tetragonal Pt4Au(101) surface (I4/m), 10.0 Å film; hybrid DFT (HSE06); electronic density of states near the Fermi level (within about 0.2 eV): 0.812 states/eV per atom
triclinic Mn2Fe5 (P-1); GAM; magnetization M: 3.0 μB/atom